First-principles data

## gas-phase ion-pair formation e⁻ + Mo(NtBu)(NMe2)2 → Mo(NtBu)(NMe2)⁺ + NMe2⁻ + e⁻
B2GP-PLYP-D3(BJ)//ωB97X-D3(BJ) results
remark: not checked against measurements; a ground state's spin is unsure; spin-contaminated
thermochemical threshold energy at 0 K: 9.21 eV

## the gas-phase dissociative ionization e⁻ + MoOF → MoO⁺ + F + 2 e⁻
CCSD(T)//ωB97X-D3(BJ) results
remark: not checked against measurements; some of this molecule's thresholds have a large triples correction; a ground state's spin is unsure
thermochemical threshold energy at 0 K: 13.47 eV

## TiCl(OH)2⁻ formation by electron attachment to gas-phase TiCl2(OH)2 with loss of a neutral chlorine atom
ωB97M-V//ωB97X-D3(BJ) results
remark: not checked against measurements; a ground state's spin is unsure
thermochemical threshold energy at 0 K: 3.19 eV

## the gas-phase dissociative electron attachment e⁻ + AlF(OH) → AlF + OH⁻
CCSD(T)//ωB97X-D3(BJ) results
remark: not checked against measurements
thermochemical threshold energy at 0 K: 1.51 eV